Simulation summary

IrSi [Pnma], vacancy-assisted Os migration, Ir-site species + V_Ir pair, cell setting b < a < c, chemical-potential range cut off by elemental precipitation or spontaneous vacancies, stability against other compounds not imposed
functional: DFT-r2SCAN
remark: this method missed its lab check; an upper bound; diffusion in real samples may be far faster
Ir-rich activation energy for diffusion via equilibrium vacancies: 4.84 eV
Si-rich activation energy for diffusion via equilibrium vacancies: 3.38 eV

shorted capacitor of wurtzite AlN (0001) on Pt(111) and under Ti-ended TiN(111), 8 cation planes thick, fcc Pt and rock-salt TiN strained to fit the film, abrupt single-domain model, polarized toward the top interface, at the interface that the polarization points toward
functional: r²SCAN+rVV10
remark: not checked against measurements; an electrode reconstructed; the film reconstructed here
interface distance d from the film's terminal cations to the electrode's first atomic layer: 2.25 Å
vertical buckling in the electrode's terminating layer at the interface: 0.00 Å
net charge of the nearer electrode half by Bader partitioning, normalised to interface area: 4.64 e/nm²
mean N Bader charge (outermost N sites of the film): -2.41 e
z(outermost N) − z(outermost cations) in the film (z pointing outward): -0.61 Å

fluorinated bixbyite In2O3(111) surface with 3.4 bridging F/nm², etch step *InF + *O + HF(g) + HF(g) → *InF-F + *O-H + HF(g) (HF splitting its H-F bond over InF and O, with a second HF as the proton's relay), at a site with one In that starts bonded to O at 2.15, O at 2.16, O at 2.20, O at 2.25, O at 2.27 and F at 2.28 Å, 1.78 nm² cell
functional: r²SCAN+rVV10
remark: not checked against measurements
net energy change from isolated reactants to isolated products: -1.19 eV

anatase TiO2/GeO2 (001) superlattice, 5/1 superlattice, fully relaxed, space group I-4m2, ideal anatase axes with a ≤ b, single domain, 0 K, clamped strain
functional: DFT-PBEsol
remark: the same calculation in r2SCAN+rVV10 missed its lab check
effective dielectric permittivity across the layers for a field swing of ±1 MV/cm: 20.7
out-of-plane polarisation induced by a field of 1 MV/cm: 1.75 μC/cm2
energy storage density (ESD) for a cross-plane field of 1 MV/cm: 0.87 J/cm³

β-Si3N4(0001) with 6.0 NH2 and 6.0 NH per nm², C atom (in C4H12N2Sb; bonded to 3 H and N; one of 4 alike) of the adsorbed product of the step N-H* + Sb(NMe2)3 → N-Sb(NMe2)2* + HNMe2, coverage 0.67 per nm²
functional: r²SCAN ΔSCF on r²SCAN+rVV10 geometries
remark: not checked against measurements; the product may have lower forms
initial-state part of the C 1s shift (relative to C bonded to 3 H and N in gaseous Sb(NMe2)3): -0.29 eV

ZrHfO4 [Pc], vacancy–W defect pair (Vac(O)–W(Hf)), polar orthorhombic phase, Hf and Zr in alternate (001) planes, charge +3, spin 1/2, on the O site with 2 Hf and 2 Zr at a mean 2.19 Å, about C1 symmetry, nucleus: O with 1 W at 1.81 Å, 1 Hf at 2.38 Å and 1 Zr at 2.40 Å, 1.81 Å from the atom with the most spin
functional: DFT-HSE06
¹⁷O isotropic hyperfine coupling constant: 4.12 MHz
¹⁷O dipolar hyperfine coupling T (A∥ = a_iso + 2T): -2.25 MHz
net spin within the atom's Voronoi cell: -0.010 electrons
spin-up minus spin-down s occupation in the atom's PAW sphere: -0.001 electrons
atomic p spin population ρp (PAW sphere): -0.027 electrons

loss of one H atom from adsorbed HCOOH to the Mo(110) surface, leaving COOH* and H*, at a N(CH3)2 precoverage of 2.7 per nm², slab cell with a surface area of 1.12 nm²
functional: RPBE//rev-vdW-DF2
Ea from the adsorbed reactant: 0.21 eV
activation barrier for the back reaction starting from separately adsorbed products: 1.07 eV
ΔETS relative to the clean surface (gas-phase reference for both): 0.16 eV

monoclinic HfO2 [P21/c], W–S defect pair (W(Hf)–S(O)), minimum-energy configuration at every charge state
functional: DFT-HSE06
remark: the supercell may bias an open shell's anisotropy; not checked against measurements
dE_f/dε for biaxial strain in the (001) plane, tension positive, q = 0: -235 meV/%
dE_f/dε (uniaxial stress ∥ [100], tensile ε > 0, q = 0): -15 meV/%

aqueous conversion of [Ti(C2H8O7P2)(OH)2(H2O)2]²⁺ (octahedral, singlet, ligand bound by 2 phosphoryl O, protonated at alcohol O and phosphoryl O ×4) to [Ti(C2H6O7P2)(H2O)5]²⁺ (pentagonal bipyramidal, singlet, ligand bound by 2 phosphoryl O, protonated at alcohol O and phosphoryl O ×2), balanced by liquid water; ligand, in any protonation state: 1-hydroxyethane-1,1-diphosphonate
functional: r²SCAN-D4/SMD//B3LYP-D4 with no outer waters
remark: not checked against measurements
standard Gibbs free energy change at 25 °C: 26.5 kJ mol⁻¹

clean nickel (111) surface, ordered monolayer of the carboxylic acid C12H25NO2 (R-COOH → RCOO* + ½ H2, R = 11-aminoundecyl), molecules packed at 3.85 per nm², 1 to a cell
functional: rev-vdW-DF2
remark: not checked against measurements
energy of reaction per attached molecule starting from the unfunctionalised substrate and the gas (negative if downhill): -1.83 eV
areal reaction energy ΔE/A (uncoated surface and gas as reference, ΔE < 0 favorable): -7.0 eV/nm²
substrate work function before coating: 5.37 eV

amorphous Al2O3 with 7.2 OH per nm², surface O atom (bonded to H and Al, and to Hf of the adsorbate; donating an H bond to N; 0.5 Å below the adsorbate-free surface's top heavy atom) beside intact adsorbed Hf(NEt2)4, coverage 0.45 per nm²
functional: r²SCAN ΔSCF on r²SCAN+rVV10 geometries
remark: its lab check passed, but had no case like this; one small patch, and a learned potential made the glass; the surface is metastable, as it has a lower form; at best metastable, as a reacted form is lower
O 1s core-level binding energy (CLBE, from the surface's pre-adsorption vacuum level, aligned to one measured peak): 535.87 eV
binding energy offset of the oxygen 1s photoemission peak from the substrate's own peak: -0.16 eV
O 1s CLS in the initial-state approximation, relative to the substrate peak: -0.21 eV
final-state component of the O 1s CLS (referenced to the substrate line): 0.05 eV

Ta(110) with 0.8 F per nm² on its terrace, etch step *TaOF + *F → TaOF2(g) (the Ta is an adatom, and takes F from the terrace), 1.23 nm² cell
functional: r²SCAN+rVV10
remark: not checked against measurements; a higher saddle may lie on the way; the open-shell product is less sure
overall activation energy with desorption included, taken as the largest climb from any state to a later one: 5.18 eV

wurtzite GaN [P63mc], As on N's site next to Fe on Ga's site, charge 0, spin 5/2, about C3v symmetry, nucleus: Ga with 3 N at 1.93 to 1.94 Å and 1 As at 2.27 Å, 3.8 Å from the atom with the most spin, mean of 3 alike
functional: DFT-HSE06
remark: the isotropic part lacks core polarization
isotropic hf interaction constant a of ⁶⁹Ga: 6.32 MHz
b(⁶⁹Ga) (axial hf term, A∥ = a + 2b): 1.38 MHz

gaseous WPhCl5, name: pentachloro(phenyl)tungsten
functional: G0W0@ωB97X-D3(BJ)//ωB97X-D3(BJ)
remark: not checked against measurements
binding energy of occupied level 25 counted down from the HOMO, degenerate levels counted once: 25.7 eV
binding energy of occupied level 26 counted down from the HOMO, degenerate levels counted once: 26.5 eV

a-InGaO (In:Ga = 3:1), O atom (bonded to 1 In and 2 Ga; 3.66 Å from the defect) at an O vacancy holding two H (charge +2; as one H on metal and a hydroxyl; the missing O was bonded to 3 In and 1 Ga; nearest metals In at 2.1 Å, Ga at 2.2 Å, In at 2.2 Å, In at 2.5 Å and In at 3.4 Å)
functional: DFT-r2SCAN
remark: not checked against measurements; a learned potential made the glass; without the cell's charged background, about 0.2 eV higher per unit of positive charge; with the core hole its sign may differ
initial-state oxygen 1s core-electron binding energy minus its mean value in the film without defects: 0.56 eV
change in the atom's initial-state O 1s binding energy on introducing the defect: 0.23 eV

gas-phase dissociation ZnEt2(AsH3) → ZnEt(AsH3) + C2H5
functional: CCSD(T)//ωB97X-D3(BJ)
remark: not checked against measurements
bond cleavage energy at 0 K: 2.97 eV

amorphous InGaZnO_x (In/Ga/Zn molar ratio 1/3/6), O atom (bonded to 1 Ga and 3 Zn; 2.76 Å from the defect) at an O vacancy holding two H (charge 0; as two H on metals; the missing O was bonded to 1 Ga and 3 Zn; nearest metals Ga at 1.6 Å, Zn at 2.1 Å, Zn at 2.2 Å, Zn at 2.7 Å and Zn at 3.4 Å)
functional: LAK on r²SCAN geometries
remark: such values missed their lab check; a learned potential made the glass
¹⁷O C_Q: 2.53 MHz

H interstitial near the amorphous La2O3/amorphous SiO2 interface, 3.1 Å from interface 1 inside amorphous La2O3, coordinated by 1 La + 1 O in the +1 charge state and by 3 La in the -1 state, Fermi level at the a-La2O3 valence-band maximum, isolated H2 molecule as reference
functional: HISS
remark: one site in one model; not checked against measurements
defect formation energy in charge state +1: -3.60 eV
defect formation energy in charge state -1: 4.09 eV

ferroelectric Pca2_1 HfO2(001) film sandwiched between W(110) electrodes under short-circuit conditions, 8 cation planes thick, bcc W strained to fit the film, abrupt single-domain model, polarization counted from cubic fluorite, polarized from bottom to top, with one O moved from the film's outermost layer into the electrode at the bottom interface, one per 79 Å², neutral cell
functional: r²SCAN+rVV10
remark: not checked against measurements
excess Bader electron count due to the defect, summed over the bottom electrode's own atoms: -0.35
number of electrons accepted from the defect by the atoms of the top electrode itself, from Bader charge analysis: -0.04
net Bader charge of the moved O: -1.18 e
distance of the displaced O past the first metallic plane of the electrode: 0.65 Å

Ti2N [P42/mnm], migration of the Pd interstitial
functional: RPBE on r²SCAN geometries
remark: not checked against measurements
migration energy along [001]: 0.53 eV
migration barrier in all three dimensions: 2.15 eV
formation energy of the highest transition state for Pd migration, referenced to bulk Pd: 4.21 eV

the reaction Al(C2H5)F2* → Al(C2H5)F* + F* on Al-terminated NiAl(100)
functional: harmonic transition-state theory on r²SCAN+rVV10//rev-vdW-DF2
remark: the same calculation in rev-vdW-DF2 missed its lab check on barriers
log10 of the forward rate coefficient in s⁻¹ at 200 °C: 7.0
log10 of the forward rate coefficient in s⁻¹ at 300 °C: 8.1
log10 of the forward rate coefficient in s⁻¹ at 400 °C: 8.8
log10 kb (s⁻¹ per site, unit coverages) at 300 °C: 8.6
log10 of the reactive sticking coefficient at 300 °C: 0.0

cubic SrTiO3 (Pm-3m) containing 1.0×10²¹ cm⁻³ substitutional Mo on Ti sites (6.25% site fraction), periodic array of neutral dopants, at the undoped r2SCAN lattice, site symmetry m-3m, no spin-orbit coupling
functional: TASK on r²SCAN geometries
remark: not checked against measurements; another form is close in energy, and other methods may prefer it; its carriers are neither clearly free nor bound
calculated ε̄_d(maj) − EV of the in-gap Mo d level, majority spin: 2.40 eV
calculated bottom of the majority-spin Mo d level in the gap, above the valence band edge: 2.16 eV
calculated top of the majority-spin Mo d level in the gap above the valence band edge: 2.59 eV
filling of the majority-spin Mo d level in the gap: 64 %
fraction on Mo of the majority-spin Mo d level in the gap: 56 %

bare Pt(111) surface, reaction NH2* → NH* + H* (ligand's decomposition on a metal; following NH3 → NH2* + H), in-plane supercell area 1.07 nm²
functional: transition-state theory on RPBE//r²SCAN+rVV10
remark: not checked against measurements; its electronic state is in doubt
log k (base 10, s⁻¹), 100 °C: -2.8
log k (base 10, s⁻¹), 200 °C: 0.6
log k (base 10, s⁻¹), 300 °C: 2.8
log k (base 10, s⁻¹), 400 °C: 4.3

gaseous Ni(allyl)2, name: bis(allyl)nickel
functional: G0W0@ωB97X-D3(BJ)//ωB97X-D3(BJ)
remark: not checked against measurements
binding energy of occupied level 13 counted down from the HOMO, degenerate levels counted once: 16.3 eV
binding energy of occupied level 14 counted down from the HOMO, degenerate levels counted once: 18.5 eV
binding energy of occupied level 15 counted down from the HOMO, degenerate levels counted once: 21.5 eV
binding energy of occupied level 16 counted down from the HOMO, degenerate levels counted once: 25.2 eV